Calculated properties

Crystal & Symmetry & Case & Functional & Remark & Result \\
\hline
amorphous SiO2 with 4.1 OH per nm² & - & C atom (in a molecule with no bond to the surface; bonded to O and 3 C) of intact adsorbed tBuOH, coverage 0.69 per nm² & r2SCAN+rVV10 & one small patch, and a learned potential made the glass; the surface is metastable, as it has a lower form & r(C-O) 1.48 angstrom; d(C–C) 1.52 angstrom; height above the topmost non-hydrogen atom of the adsorbate-free surface 0.1 angstrom \\
bare W(110) & - & C atom (bonded to O and Ru, and to 3 W of the surface; one of 2 alike) of intact adsorbed tricarbonyl(1,3-cyclohexadiene)ruthenium, coverage 0.88 per nm² & r2SCAN+rVV10 & partly dissociated, with a bond stretched by over 18% & r(C-O) 1.33 angstrom; r(C-Ru) 2.03 angstrom; minimum C–W bond distance to the substrate 2.12 angstrom; maximum C–W bond distance to the substrate 2.34 angstrom; height above the topmost non-hydrogen atom of the adsorbate-free surface 1.6 angstrom \\
monoclinic HfO2 & P21/c & C on O's site next to Sc on Hf's site, charge 0, at a 3-fold site of O, C1 symmetry & PBEsol at r2SCAN's lattice & - & C-O bond distance at the defect site 1.377 angstrom \\
amorphous Al2O3 with 7.2 OH per nm² & - & C atom (in a molecule with no bond to the surface; bonded to O and Ru; one of 3 alike) of intact adsorbed tricarbonyl(1,3-cyclohexadiene)ruthenium, coverage 0.90 per nm² & r2SCAN+rVV10 & one small patch, and a learned potential made the glass; the surface is metastable, as it has a lower form & r(C-O) 1.15 angstrom; r(C-Ru) 1.91 angstrom; height above the topmost non-hydrogen atom of the adsorbate-free surface 0.7 angstrom \\
bare Mo(110) surface & - & C atom (bonded to O and 2 C, and to Mo of the surface; one of 2 alike) of intact adsorbed 2,2,6,6-tetramethyl-3,5-heptanedione (enol), coverage 0.65 per nm² & r2SCAN+rVV10 & - & r(C-O) 1.42 angstrom; length of the shortest carbon–carbon bond 1.46 angstrom; maximum C–C bond length 1.54 angstrom; interatomic distance of the C-Mo bond (adsorbate to substrate) 2.18 angstrom; height above the topmost non-hydrogen atom of the adsorbate-free surface 2.1 angstrom \\
Ir(111) slab with a p(2×2) array of O adatoms in threefold fcc positions (¼ monolayer) & - & C atom (bonded to O and Co; one of 2 alike) of intact adsorbed Co(CO)3(NO), coverage 0.98 per nm² & r2SCAN+rVV10 & partly dissociated, with a bond stretched by over 18%; at best metastable, as a reacted form is lower & r(C-O) 1.14 angstrom; r(C-Co) 1.77 angstrom; height above the topmost non-hydrogen atom of the adsorbate-free surface 1.9 angstrom \\